| Formula | Symmetry | Theory | Calculated widest gap near the Fermi level [eV] | Calculated gap between filled and empty levels [eV] | measured |
|---|---|---|---|---|---|
| WS₂ | P6₃/mmc | HSE06 hybrid DFT | 1.429 | 1.429 | band gap = 1.4 eV (indirect, bulk) |
| Hf₂N₂S | P3̄m1 | r2SCAN meta-GGA | 1.190 | 1.190 | - |
| SnSi₇ | Amm2 | HSE06@PBE | 0.711 | 0.711 | - |
| Ga₂Al₂PAs₃ | P1 | HSE06@PBE | 1.876 | 1.876 | - |